Formula; Space group; System; Method; Remark; Result
Ru interstitial in a-Sc2O3; -; q = 0, average of the lowest-energy sites of the cells; HSE06 on r2SCAN geometries; "not checked against measurements; a learned potential made the glass"; E_sol vs. isolated Ru atom -2.10 eV
Ti2N; P42/mnm; In on N's site; optB86b-vdW on r2SCAN geometries; not checked against measurements; solution energy of In relative to bulk In and N2 10.24 eV
orthorhombic Mo2C (molybdenum hemicarbide); No. 60; Nb_i defect; PBEsol on r2SCAN geometries; "not checked against measurements; it pushes an atom of Mo off its site"; heat of solution of Nb from bulk niobium 5.12 eV
cubic WN (tungsten mononitride); No. 221; Hf_W defect; RPBE on r2SCAN geometries; not checked against measurements; defect formation energy of dissolved Hf, chemical potentials fixed by bulk Hf and bulk W -0.93 eV
trigonal Al3 Ni2; No. 164; Au_Ni defect, chemical potentials bounded by the elemental phases or spontaneous vacancy formation, competing compounds not considered; PBEsol on r2SCAN geometries; not checked against measurements; "Au impurity formation energy in the Ni-rich limit, referenced to bulk Au 0.68 eV; Au impurity formation energy in the Al-rich limit, referenced to bulk Au -0.87 eV"
Nb interstitial in a-TiN; -; seeded in the largest open-volume sites and relaxed, site-averaged; PBEsol on r2SCAN geometries; "not checked against measurements; a learned potential made the glass; the glass settled further at some sites"; insertion energy relative to bulk Nb 0.09 eV
hexagonal Re (rhenium); No. 194; Rh_Re defect; PBEsol on r2SCAN geometries; not checked against measurements; heat of solution of Rh from bulk rhodium -0.52 eV
hexagonal VN (vanadium(III) nitride); No. 187; Ir_N defect, chemical potentials bounded by the elemental phases or spontaneous vacancy formation, competing compounds not considered; PBEsol on r2SCAN geometries; "not checked against measurements; may not be converged with the cell's size"; "Ir impurity formation energy in the V-rich limit, referenced to bulk Ir 7.57 eV; Ir impurity formation energy in the N-rich limit, referenced to bulk Ir 10.32 eV"
cubic NiSi2 (nickel disilicide); No. 225; Ru_Ni defect; r²SCAN; not checked against measurements; defect formation energy of dissolved Ru, chemical potentials fixed by bulk Ru and bulk Ni -0.70 eV
one additional La atom in a low-density amorphous SiO2 network; -; q = 0, average of the lowest-energy sites of the cells; PBEsol on r2SCAN geometries; "not checked against measurements; the glass is a bond-switching model"; "insertion energy relative to bulk La 0.66 eV; E_sol vs. isolated La atom -4.08 eV"
tetragonal N5 Ta4; No. 87; In_Ta defect; optB86b-vdW on r2SCAN geometries; not checked against measurements; defect formation energy of dissolved In, chemical potentials fixed by bulk In and bulk Ta 4.78 eV
hexagonal MoC (molybdenum monocarbide); No. 187; Ge_Mo defect, chemical potentials bounded by the elemental phases or spontaneous vacancy formation, competing compounds not considered; RPBE on r2SCAN geometries; not checked against measurements; "Ge impurity formation energy in the Mo-rich limit, referenced to bulk Ge 4.95 eV; Ge impurity formation energy in the C-rich limit, referenced to bulk Ge 4.58 eV"